Simulation summary

W atom dissolved interstitially in amorphous HfO2, net charge 0, mean of per-cell minimum-energy sites
functional: PBEsol on r²SCAN geometries
remark: not checked against measurements; a learned potential made the glass; the glass settled further in some cells
solution energy relative to bulk W: 3.95 eV
solution energy relative to a free tungsten atom: -5.20 eV

NiSi2 in Fm-3m, Y on Si's site, rich limits set by the pure elements or spontaneous vacancies, ignoring other compounds
functional: PBEsol on r²SCAN geometries
remark: not checked against measurements
defect formation energy of dissolved Y, Ni-rich chemical potentials, bulk Y reference: 0.35 eV
defect formation energy of dissolved Y, Si-rich chemical potentials, bulk Y reference: 1.03 eV